Computed values

Formula	System	Theory	Remark	Result
gaseous furan	-	G0W0@ωB97X-D3(BJ)//ωB97X-D3(BJ)	-	vertical ionization energy from occupied level 1 (counted from the HOMO, degenerate levels as one) 9.0 eV; vertical ionization energy from occupied level 2 (counted from the HOMO, degenerate levels as one) 10.4 eV; vertical ionization energy from occupied level 3 (counted from the HOMO, degenerate levels as one) 13.4 eV; vertical ionization energy from occupied level 4 (counted from the HOMO, degenerate levels as one) 14.0 eV; vertical ionization energy from occupied level 5 (counted from the HOMO, degenerate levels as one) 14.5 eV; vertical ionization energy from occupied level 6 (counted from the HOMO, degenerate levels as one) 15.3 eV
gaseous Ta(OMe)4	name: tetramethoxotantalum	G0W0@ωB97X-D3(BJ)//ωB97X-D3(BJ)	not checked against measurements	vertical ionization energy from occupied level 1 (counted from the HOMO, degenerate levels as one) 6.5 eV; vertical ionization energy from occupied level 2 (counted from the HOMO, degenerate levels as one) 9.9 eV; vertical ionization energy from occupied level 3 (counted from the HOMO, degenerate levels as one) 10.5 eV; vertical ionization energy from occupied level 4 (counted from the HOMO, degenerate levels as one) 10.6 eV; vertical ionization energy from occupied level 5 (counted from the HOMO, degenerate levels as one) 11.3 eV; vertical ionization energy from occupied level 6 (counted from the HOMO, degenerate levels as one) 11.7 eV
gaseous ClO3F	name: fluorotrioxochlorine	G0W0@ωB97X-D3(BJ)//ωB97X-D3(BJ)	-	vertical ionization energy from occupied level 1 (counted from the HOMO, degenerate levels as one) 13.3 eV; vertical ionization energy from occupied level 2 (counted from the HOMO, degenerate levels as one) 14.3 eV; vertical ionization energy from occupied level 3 (counted from the HOMO, degenerate levels as one) 16.1 eV; vertical ionization energy from occupied level 4 (counted from the HOMO, degenerate levels as one) 16.1 eV; vertical ionization energy from occupied level 5 (counted from the HOMO, degenerate levels as one) 17.7 eV
gaseous RuF3(OH)	name: trifluoro(hydroxo)ruthenium	G0W0@ωB97X-D3(BJ)//ωB97X-D3(BJ)	not checked against measurements; a ground state's spin is unsure	vertical ionization energy from occupied level 1 (counted from the HOMO, degenerate levels as one) 12.1 eV; vertical ionization energy from occupied level 2 (counted from the HOMO, degenerate levels as one) 12.4 eV; vertical ionization energy from occupied level 3 (counted from the HOMO, degenerate levels as one) 12.9 eV; vertical ionization energy from occupied level 4 (counted from the HOMO, degenerate levels as one) 12.9 eV; vertical ionization energy from occupied level 5 (counted from the HOMO, degenerate levels as one) 13.1 eV; vertical ionization energy from occupied level 6 (counted from the HOMO, degenerate levels as one) 13.3 eV